Calculated properties

HSE predicts that the orthorhombic ZrTiN(010) surface (space group Pmmn, orthorhombic) (10.3 Å thick layer) has a density of states within about 0.2 eV of the Fermi energy of 0.526 states/eV per atom. r²SCAN gives the tetragonal Co₅Si(110) surface (space group P4/mmm, tetragonal) (7.3 Å thick layer) a density of states within about 0.2 eV of the Fermi energy of 0.735 states/eV per atom, a spin polarization near the Fermi level of -54.89 % and a maximum spin magnetic moment on a single atom of 1.990 μB. HSE predicts that the tetragonal VO(100) surface (space group P4/nmm, tetragonal) (9.8 Å thick layer) has a density of states within about 0.2 eV of the Fermi energy of 0.088 states/eV per atom. PBEsol+SOC gives tetragonal Pt₄Ni₃Sn (space group I4/mmm, tetragonal) a density of states within about 0.2 eV of the Fermi energy of 1.261 states/eV per atom, a maximum spin magnetic moment on a single atom of 0.528 μB and a maximum absolute local orbital moment of 0.029 μB. r²SCAN gives the (010) surface of Ta3V2Mo3 (space group Immm) (6.7 Å film) a density of states within about 0.2 eV of the Fermi energy of 0.954 states/eV per atom. HSE predicts that the orthorhombic Sb₄SeTe₅(100) surface (space group Imm2, orthorhombic) (6.5 Å thick layer) has a density of states within about 0.2 eV of the Fermi energy of 0.341 states/eV per atom. HSE predicts that a (100)-cut slab of BaAg₂GaGe (approximately 9 Å thick, indexed in the ordered unit cell, with Cu on the outermost Ag sites) has a density of states within about 0.2 eV of the Fermi energy of 0.331 states/eV per atom. r²SCAN gives the rhombohedral NiAgCu₃(112̄0) surface (space group R3m, rhombohedral) (5.2 Å thick layer) a density of states within about 0.2 eV of the Fermi energy of 0.503 states/eV per atom, a spin polarization near the Fermi level of -27.50 % and a maximum spin magnetic moment on a single atom of 0.763 μB. HSE predicts that tetragonal BaIrGe (space group P4/nmm, tetragonal) has a density of states within about 0.2 eV of the Fermi energy of 0.556 states/eV per atom. SOGGA gives the MnP-type IrSi(110) surface (space group Pnma, orthorhombic) (8.4 Å thick layer) a density of states within about 0.2 eV of the Fermi energy of 0.466 states/eV per atom. r²SCAN gives the tetragonal USi₂(100) surface (space group I4₁/amd, tetragonal) (3.8 Å thick layer) a density of states within about 0.2 eV of the Fermi energy of 2.093 states/eV per atom. r²SCAN gives the (001) surface of MoCo2 (space group Cmcm) (8.2 Å film) a density of states within about 0.2 eV of the Fermi energy of 0.959 states/eV per atom, a spin polarization near the Fermi level of -9.07 % and a maximum spin magnetic moment on a single atom of 1.554 μB.